Simulation summary

Task: estimate the r²SCAN+rVV10 result for a surface Hf atom (bonded to 6 O, and to N of the adsorbate; 1.8 Å below the adsorbate-free surface's top heavy atom) beside intact adsorbed N2H4 on OH-terminated m-HfO2(-111) (terminal OH: 2.3 nm⁻², bridging OH: 2.3 nm⁻²) (θ = 0.76 nm⁻²).
Answer: min. Hf-O bond distance 2.06 Å, longest Hf-O bond distance 2.23 Å and r(Hf_surf–N_ads) 2.35 Å